Q: What does r²SCAN give for Ni at the Σ5 (001) twist grain boundary in fcc Cu (substituting for Cu, 3.13 solute atoms per nm²) (remark: the solute's site lies off the boundary plane)?
A: The d_min(Ni-Cu) is 2.46 Å, the Bader charge on the nickel solute is -0.08 e and the grain boundary expansion relative to the clean boundary, measured along the boundary normal is -0.04 Å.

Task: estimate the PBEsol + Landauer transport result for the Cu_Si substitutional defect at the (101) twin boundary of MnP-type NiSi (1.98 solute atoms/nm²) (remark: the same calculation in r2SCAN missed its lab check on pure metals' clean boundaries; a lower structure may exist; may not be converged).
Answer: Δγ_GB (specific resistance change from the clean GB) 0.68 fΩ m², RA 2.28 fΩ m², 1 − T̄ (T̄ = mean electron transmission probability) 59.1 % and Landauer conductance per unit cross-sectional area 0.2589 ×10¹⁵ S/m²

Q: What does GGA-PBEsol give for monolayer MoTe2 with an adsorbed In_5 cluster (most favorable adsorption geometry found, cluster unreacted with the surface) (remark: the same calculation in r2SCAN+rVV10 missed its lab check; the program warned about an electronic state)?
A: The energy gain per atom on clustering of isolated adatoms (positive if clustering is favourable) is 0.58 eV, the energy to remove one atom from the cluster as an isolated adatom is 0.62 eV, the E_bind per atom, free-atom reference (positive = stable) is 1.87 eV and the fragmentation energy into adsorbed clusters of 3 and 2 atoms is 1.50 eV.

Task: estimate the r2SCAN ΔSCF on r2SCAN+rVV10 geometries result for a surface Pt atom (bonded to 9 Pt, and to Cl of the adsorbate; level with the adsorbate-free surface's top heavy atom; one of 6 alike) beside reacted Cl2 (split into 2 × Cl (on Pt)) on pristine Pt(111) (coverage = 0.94/nm2) (remark: other products may be lower).
Answer: Pt 4f7/2 binding energy (referenced to the Fermi level, calibrated to one measured line) 70.95 eV, Pt 4f7/2 binding energy shift relative to the substrate peak -0.11 eV, ΔBE_initial(Pt 4f7/2) vs. substrate peak -0.19 eV and final-state contribution to the Pt 4f7/2 core-level shift relative to the substrate peak 0.08 eV